Simulation summary

Calculations on Ca-site Mg in tetragonal CaFH₂Rb (P4/mmm) (substituted fraction x = 1/6) with GGA-PBEsol yield a substitution energy E_sub of 0.95 eV.

With r²SCAN+rVV10, we obtain for Ni substituting for Zn in ilmenite-type ZnSiO3 (R-3) (1 in 8) a substitution energy E_sub of 1.00 eV.